{"formula": "Ruddlesden-Popper Ba3Ti2O7", "case": "(001) film at -2% biaxial strain, space group I4/mmm, the ideal Ruddlesden-Popper cell's axes a ≤ b", "xc": "r²SCAN+rVV10", "remark": "this method missed its lab check; r2SCAN+rVV10 missed a lab check of how strain shifts anatase's soft mode", "soft-mode share of the ionic permittivity along a": 0.96, "soft-mode share of the ionic permittivity along b": 0.96}
{"formula": "RP-type layered perovskite Sr3Ti2O7", "case": "(001) film coherently strained by +0.5% in plane, I4/mmm, undistorted RP cell frame with a ≤ b", "xc": "r²SCAN+rVV10", "remark": "this method missed its lab check; r2SCAN+rVV10 missed a lab check of how strain shifts anatase's soft mode", "soft-mode share of the ionic permittivity along a": 0.80, "soft-mode share of the ionic permittivity along b": 0.80}